Computed values

When tungsten in an interstitial position in wurtzite gallium mononitride (spin state with total moment 1 μB for defect charge +1 and 0 μB for defect charge 0) is calculated with HISS (remark: the same atoms are lower as another defect; such values missed their lab check), the emission FWHM at 0 K for hole capture in charge state 0 is 0.36 eV.

We ran r2SCAN ΔSCF on r2SCAN+rVV10 geometries on an O atom (bonded to O and 2 Hf of the surface) of adsorbed atomic O on hydroxylated (-111) surface of monoclinic HfO2 with 2.3 terminal and 2.3 bridging OH groups per nm² (coverage = 0.76/nm2) (remark: its lab check passed, but had no case like this) and found that its initial-state contribution to the O 1s core-level shift relative to the substrate peak is 1.95 eV.

We ran PBEsol ΔSCF on r2SCAN+rVV10 geometries on a Mo atom (in MoO2; bonded to 2 O, and to 2 Ir of the surface) of the adsorbed product of the step MoO2Cl* → MoO2* + Cl* (earlier: MoO2Cl2 dissociates at its bond to Cl) on pristine iridium (111) substrate (coverage = 0.98/nm2) (remark: its lab check passed, but had no case like this; its calibration, in a metal, may not carry over; the product may have lower forms; less sure for a transition metal in a compound) and found that its EB(Mo 3d5/2) (EF = 0, calibrated to one experimental line) is 228.81 eV.

When SiH3 adsorbed on Si0.5Ge0.5(100)-(2×1), with one H on each dimer atom (coverage 0.82 per nm², intact) is calculated with r2SCAN+rVV10 (remark: one random arrangement of the alloy; at best metastable, as a reacted form is lower in r2SCAN+rVV10; a bond of the surface opens), the minimum Si_ads–Si_surf bond length is 2.35 Å and the largest change in d(Si–H) from the free to the adsorbed molecule is 0.009 Å.

We ran rev-vdW-DF2 on the reaction W((CH3)3CN)2* → W((CH3)3CN)* + (CH3)3CN* on W(110) (remark: this method missed its lab check; no saddle, and the path may rise further) and found that its peak energy of the proposed reaction pathway with respect to the adsorbed reactant is 0.79 eV.

When the reaction HfCp(NMe2)3 → C11H22HfN3* + H* (by C-H scission; HfCp(NMe2)3 = (cyclopentadienyl)tris(dimethylamido)hafnium) at a full inhibitor layer of acetic acid (bound by AcOH → C2H3O2* + ½ H2; 7.6 per nm²), less one molecule per cell, on clean (0001) surface of ruthenium (cell footprint 1.57 nm²) is calculated with optB88-vdW//r2SCAN+rVV10 (remark: not checked against measurements), the transition-state energy relative to the separated reactants is 0.67 eV, the activation barrier relative to the adsorbed state is 1.48 eV and the inhibitor-induced shift in transition-state energy (inhibited minus uninhibited surface, each at its best site) is 2.85 eV.

When Si_Se defect in a free-standing 2H-MoSe2 monolayer is calculated with HSE06 (remark: a lower bound, as the guest's own compounds aren't counted; not checked against measurements), the E^f(q = 0) at the Mo-rich limit, Si chemical potential set by bulk Si in the diamond structure is 1.73 eV and the E^f(q = 0) at the Se-rich limit, Si chemical potential set by bulk Si in the diamond structure is 2.88 eV.

We ran HSE06 on chromium on the silicon site in α-quartz silicon(IV) oxide (minimum-energy configuration at every charge state) (remark: not checked against measurements) and found that its transition level ε(0/1-) measured from the VBM is 4.62 eV, its pressure derivative of the (0/-1) level position above the valence-band maximum is 71 meV/GPa and its pressure derivative of the (0/-1) level depth below the conduction-band minimum is 34 meV/GPa.

We ran DLPNO-CCSD(T)/CBS//B3LYP-D4 plus ωB97M-V/SMD solvation on the aqueous cleavage of the Si-N bond of SiCl(OH)2-NHSiH3 (a cluster model of nitride with leftover Cl) by water (+3 explicit H2O, pure H2O, associative) (remark: this method missed its lab check; ωB97M-V's Si-N barriers are far below those from measured etch rates) and found that its overall free-energy barrier ΔG‡ (25 °C, largest climb from the reactants or any earlier minimum) is 66.6 kJ mol⁻¹ and its log10(k_Eyring/s⁻¹) per bond at 25 °C in pure water is 1.1.

When an unsupported 5-cation-layer Hf0.5Zr0.5O2 (001) slab cleaved from the monoclinic P21/c phase (alternating Hf and Zr planes, bare surfaces) is calculated with r2SCAN+rVV10 (remark: not checked against measurements; the k-mesh can miss a band edge), the surface ionization potential on the side where the vacuum level lies higher is 7.32 eV, the ionization potential (IP) at the face with the lower vacuum level is 7.26 eV, the electron affinity (EA) at the higher-vacuum-level face is 3.41 eV, the electron affinity χ at the face with the lower vacuum level is 3.35 eV and the calculated electronic band gap (counting any surface states) is 3.92 eV.

When the reaction Al(CH3CH(CH2)CH3)2(Me-amd)* → Al(CH3CH(CH2)CH3)(Me-amd)* + CH3CH(CH2)CH3* on Al-terminated RuAl(100) (Me-amd: N,N'-dimethylacetamidinate) is calculated with harmonic transition-state theory on RPBE//rev-vdW-DF2 (remark: the reactant is unbound in this method, so this means little), the log10 of the forward rate constant in s⁻¹ at 200 °C is 9.5, the log10 of the forward rate constant in s⁻¹ at 300 °C is 10.3 and the log10 of the forward rate constant in s⁻¹ at 400 °C is 10.8.

When atomic S on NH2/NH-covered β-Si3N4(0001) (6.0 and 6.0 per square nanometre, respectively) (adsorbate loading of 0.67 per nm²) is calculated with r2SCAN+rVV10 (remark: at best metastable, as a reacted form is lower in r2SCAN+rVV10), the Bader charge on the adsorbate (net, positive for electron loss) is -0.31 e, the VL shift upon adsorption is 0.89 eV and the adsorbate spin magnetic moment from Hirshfeld partitioning (absolute value) is 0.00 μB.

We ran PBEsol on α-diplatinum silicide (DFT-r2SCAN optimised crystal structure) and found that its (ρ₀λ)_a, constant mean free path is 17.3 ×10⁻¹⁶ Ω m², its resistivity–mean free path product for transport along c, constant-λ approximation is 6.20 ×10⁻¹⁶ Ω m² and its resistivity × mean free path (constant MFP, based on direction-averaged conductivity) is 10.8 ×10⁻¹⁶ Ω m².

When the reaction Ga(NMe2)2* + F* + Ga(NMe2)3(g) → Ga(NMe2)3* + GaF(NMe2)2(g) at a top Ga atom (originally bonded to 5 F) on 5-fold site on the GaF3(01-12) surface (simulation cell with a 2.01 nm² cross-section parallel to the surface) is calculated with r2SCAN+rVV10 (remark: not checked against measurements; a state may be metastable), the ligand uptake energy (negative = exothermic) is -0.47 eV.

When wurtzite AlN alloyed with B and La at 4.17% and 4.17% of the cation sites, respectively (cell and ions relaxed to zero stress, one Al44B2La2N48 SQS cell, single ferroelectric domain) is calculated with HSE06 (remark: the same calculation in r2SCAN+rVV10 missed its lab check), the piezoelectric strain coefficient d33 is 5.8 pm/V, the piezoelectric strain coefficient d31 is -2.4 pm/V, the piezoelectric strain coefficient d15 is -3.7 pm/V and the film piezoelectric modulus d33,f under substrate clamping, along c is 4.32 pm/V.

We ran r2SCAN molecular dynamics on the recoil ejection of SiF from the surface of Si(100)-(2×1) with F-saturated dimers (1 F on each dimer Si) (single trajectory, recoil energy 8.553 eV, whole SiF group kicked along the outward surface normal, 3 Si–Si bonds to the surface, group's Si atom 1.51 Å below the topmost atom, 1.18 nm² cell, 0 K) and found that its m(SiF) within the atomic spheres at t = 8.97 fs is 0.00 μB, its m(SiF) within the atomic spheres at t = 18.77 fs is 0.00 μB, its m(SiF) within the atomic spheres at t = 30.52 fs is 0.17 μB, its m(SiF) within the atomic spheres at t = 45.05 fs is 0.13 μB, its m(SiF) within the atomic spheres at t = 60.59 fs is 0.00 μB and its m(SiF) within the atomic spheres at t = 80 fs is 0.00 μB.